* orthorhombic CO2 (space group Cmce), under 0.5 GPa: optB86b-vdW directional harmonic mean hole mass ⟨1/mh*⟩⁻¹ 2.711 m0
* tetragonal Sc2MgSiN4 (space group I-42m), in the unit cell of MgGa2SiN4: mBJ directional harmonic mean hole mass ⟨1/mh*⟩⁻¹ 2.977 m0
* tetragonal AuSr2LiO4 (space group P4/mmm), +2% equibiaxial strain in (001), other strain components zero: TASK directional harmonic mean hole mass ⟨1/mh*⟩⁻¹ 1.397 m0
* Rb2SiH6 (space group Fm-3m): BLYP directional harmonic mean hole mass ⟨1/mh*⟩⁻¹ 1.697 m0, Voigt–Reuss–Hill shear modulus 8.45 GPa, modulus of elasticity (Hill average) 21.28 GPa, c11 26.31 GPa, c12 8.92 GPa
* rhombohedral Cd6S5Te (space group R3), ε_[1-100] = -0.5%, uniaxial: EV93 directional harmonic mean hole mass ⟨1/mh*⟩⁻¹ 0.521 m0
* bcc Ar: rVV10 (remark: doubtful) directional harmonic mean hole mass ⟨1/mh*⟩⁻¹ 2.345 m0
* orthorhombic Ti2ZrBa3O9 (space group Amm2), +1% isotropic strain within the (001) plane: LAK (remark: doubtful) directional harmonic mean hole mass ⟨1/mh*⟩⁻¹ 1.453 m0
* C4H5IN2O (space group P-1), -1.5% biaxial strain in the (010) plane: r²SCAN+D3(BJ)-ATM directional harmonic mean hole mass ⟨1/mh*⟩⁻¹ 3.148 m0, strain-induced change in total energy 0.451 meV/atom, avg. in-plane stress (+ = tension) -0.415 GPa
* monoclinic SnInS3 (space group C2/m): vdW-DF-cx directional harmonic mean hole mass ⟨1/mh*⟩⁻¹ 0.704 m0
* trigonal Sb4TeSe3Cl4 (space group P3m1), -2.4% equibiaxial strain in (0001), other strain components zero: LDA directional harmonic mean hole mass ⟨1/mh*⟩⁻¹ 0.343 m0, strain-induced change in total energy 9.335 meV/atom, avg. in-plane stress (+ = tension) -2.365 GPa
* triclinic GeSeTe (space group P1): r²SCAN+rVV10 (remark: doubtful) directional harmonic mean hole mass ⟨1/mh*⟩⁻¹ 0.601 m0
* orthorhombic TaLa2N3O (space group Immm): BEEF-vdW directional harmonic mean hole mass ⟨1/mh*⟩⁻¹ 0.417 m0
* Mg2TaN3 (space group Cmce): GGA-PBEsol directional harmonic mean hole mass ⟨1/mh*⟩⁻¹ 0.982 m0
* 1T-Sc2CCl2: LDA directional harmonic mean hole mass ⟨1/mh*⟩⁻¹ 0.940 m0
* trigonal SnMgH6 (space group P312): MGGAC directional harmonic mean hole mass ⟨1/mh*⟩⁻¹ 0.960 m0
* tetragonal Hg2Pb3S4Se (space group I-4m2), in the unit cell of Cd3Hg2S4Se: r²SCAN directional harmonic mean hole mass ⟨1/mh*⟩⁻¹ 0.699 m0
* orthorhombic CTe2 (space group Pbcn), under 1.5 GPa: r²SCAN+D3(BJ) directional harmonic mean hole mass ⟨1/mh*⟩⁻¹ 0.233 m0
* In3Al3P4As2 (space group P3m1), +1% biaxial strain in the (0001) plane: AM05 directional harmonic mean hole mass ⟨1/mh*⟩⁻¹ 0.237 m0
* tetragonal TiSrO3 (space group P4mm), in the unit cell of BaTiO3: GLLB-SC (remark: doubtful) directional harmonic mean hole mass ⟨1/mh*⟩⁻¹ 1.705 m0
* trigonal V2ZrBaO8 (space group P-3m1): GGA-PBEsol (remark: doubtful) directional harmonic mean hole mass ⟨1/mh*⟩⁻¹ 2.089 m0
* monoclinic ordered Cd0.2Zn0.8Se0.2Te0.8 (space group Cm), [0001]–[1-100] shear strain: +1.2%: r²SCAN directional harmonic mean hole mass ⟨1/mh*⟩⁻¹ 0.306 m0, strain-induced change in total energy 0.251 meV/atom, shear stress σs 0.232 GPa
* orthorhombic Bi2PbCa4O2 (space group Pmm2): HLE17 directional harmonic mean hole mass ⟨1/mh*⟩⁻¹ 0.210 m0
* trigonal ordered W0.5Mo0.5S0.25Se1.75 (space group P3m1), +0.5% isotropic strain within the (0001) plane: GFN1-xTB (tight binding) (remark: doubtful: it relaxed to a cell whose proportions differ from the given one's by over 8%) directional harmonic mean hole mass ⟨1/mh*⟩⁻¹ 0.866 m0, strain-induced change in total energy 0.523 meV/atom, avg. in-plane stress (+ = tension) 0.875 GPa
* triclinic NaIBr6 (space group P-1): r²SCAN (remark: doubtful) directional harmonic mean hole mass ⟨1/mh*⟩⁻¹ 0.708 m0
* monoclinic ordered BeSiP1.5As0.5 (space group Pm), P1 site ordering, fraction of unlike pairs = 50%: r²SCAN (remark: doubtful: the gap is so narrow that the bands may be inverted) directional harmonic mean hole mass ⟨1/mh*⟩⁻¹ 0.322 m0
* YSCl (space group Pmmn): GLLB-SC (remark: doubtful) directional harmonic mean hole mass ⟨1/mh*⟩⁻¹ 0.567 m0
* monoclinic C10H4F3NO2S (space group P2_1/c), under 6 GPa: optB88-vdW (remark: doubtful) directional harmonic mean hole mass ⟨1/mh*⟩⁻¹ 4.310 m0
* tetragonal BiLiO2 (space group P4/nmm): MGGAC directional harmonic mean hole mass ⟨1/mh*⟩⁻¹ 0.378 m0, median ħω of optical transitions 5.084 eV
* tetragonal Al2AgLiSe4 (space group I-42m): BLYP (remark: doubtful) directional harmonic mean hole mass ⟨1/mh*⟩⁻¹ 0.977 m0
* B4 ZnO: r²SCAN directional harmonic mean hole mass ⟨1/mh*⟩⁻¹ 0.566 m0 [experiment: hole mass = 0.59 m_e (overall value)]
* trigonal ordered Ga0.5Al0.5P0.5As0.5 (space group P3m1): PBEsol+D3(BJ) directional harmonic mean hole mass ⟨1/mh*⟩⁻¹ 0.209 m0
* CdTiSi2O7 (space group C2): v2-sregTM directional harmonic mean hole mass ⟨1/mh*⟩⁻¹ 2.563 m0, median ħω of optical transitions 8.232 eV